Calculated properties

At the r2SCAN level, a Re atom occupying a Hf lattice site (ReHf) in monoclinic hafnium dioxide (net spin moment: 1 μB for charge -4, 0 μB for charge -5) (remark: an unsure charge correction; the host also self-traps holes; such energies were too low in their lab check) shows a vertical emission energy for radiative hole capture at charge state -5 of 3.52 eV.
According to r2SCAN, a Rh atom occupying a Si lattice site (RhSi) in beta-trisilicon tetranitride (net spin moment: 1 μB for charge 0, 2 μB for charge -1) (remark: such energies were too low in their lab check) has an E_em for electron capture at q = 0 (vertical, if radiative) of 2.60 eV, an optical ionization energy (vertical) for electron detrapping from charge -1 of 3.92 eV, a vertical emission energy for radiative hole capture at charge state -1 of 1.07 eV and a vertical photoionisation energy for hole release from charge state 0 of 2.39 eV.
At the HISS level, a F atom occupying a C lattice site (FC) in 4H-carborundum (k-type C site, M = 0 μB (q = +3), M = 1 μB (q = +2), metastable structure at q = +3) (remark: one charge is never the lowest (negative U); such values missed their lab check) shows an E_em for electron capture at q = +3 (vertical, if radiative) of 1.67 eV, an optical ionization energy (vertical) for electron detrapping from charge +2 of 2.94 eV, a vertical emission energy for radiative hole capture at charge state +2 of 0.74 eV and a vertical photoionisation energy for hole release from charge state +3 of 2.01 eV.
At the DD-r2SCAN level, a vacancy–In defect pair (VN–InGa) in alpha-gallium(III) nitride (net spin moment: 0 μB for charge +3, 1 μB for charge +2) (remark: such values missed their lab check) shows an E_em for electron capture at q = +3 (vertical, if radiative) of 2.52 eV and a vertical photoionisation energy for hole release from charge state +3 of 1.17 eV.
At the HSE06 level, a Sn–Mg defect pair (SnSi–MgSi) in alpha-quartz silicon dioxide (M_tot = 2 μ_B at q = +2, M_tot = 1 μ_B at q = +1, metastable state at q = +1) (remark: it has rearranged away from the named sites; the same atoms are lower as another defect; such energies were too low in their lab check) shows an E_em for electron capture at q = +2 (vertical, if radiative) of 6.04 eV and a vertical photoionisation energy for hole release from charge state +2 of 1.78 eV.
At the HSE06 level, Se on Si's site next to a vacancy of Si in diamond cubic Si in Fd-3m (net spin 1 μB at charge +1 and 2 μB at charge 0) (remark: the spin is unsure; such energies were too low in their lab check) shows an E_em for electron capture at q = +1 (vertical, if radiative) of 0.32 eV, an optical ionization energy (vertical) for electron detrapping from charge 0 of 0.80 eV, a vertical emission energy for radiative hole capture at charge state 0 of 0.34 eV and a vertical photoionisation energy for hole release from charge state +1 of 0.82 eV.
According to HISS, the C interstitial (Cᵢ) in alpha-aluminium oxide (net spin moment: 1 μB for charge +3, 0 μB for charge +2) (remark: the same atoms are lower as another defect; such values missed their lab check) has an E_em for electron capture at q = +3 (vertical, if radiative) of 3.46 eV, an optical ionization energy (vertical) for electron detrapping from charge +2 of 9.02 eV, a vertical emission energy for radiative hole capture at charge state +2 of 0.42 eV and a vertical photoionisation energy for hole release from charge state +3 of 5.99 eV.
At the DD-r2SCAN level, Os on Zr's site in monoclinic ZrO2 in P21/c (net spin 2 μB at charge 0 and 1 μB at charge -1) (remark: such values missed their lab check) shows an E_em for electron capture at q = 0 (vertical, if radiative) of 1.20 eV and an optical ionization energy (vertical) for electron detrapping from charge -1 of 2.96 eV.